Q: What does r2SCAN give for an O atom (bonded to 1 In, 1 Ga and 2 Zn; 2.64 Å from the defect) at an O vacancy holding two H (charge 0; as two H on metals; the missing O was bonded to 1 Ga and 3 Zn; nearest metals Zn at 1.7 Å, Zn at 1.9 Å, Zn at 2.5 Å, Ga at 3.1 Å and In at 3.4 Å) in glassy InGaZnO$_{4}$ (remark: such values missed their lab check; a learned potential made the glass; the sign means little, as η is near 1)?
A: The ¹⁷O quadrupole coupling C_Q (eQV_zz/h) is -1.91 MHz and the EFG asymmetry parameter η is 0.93.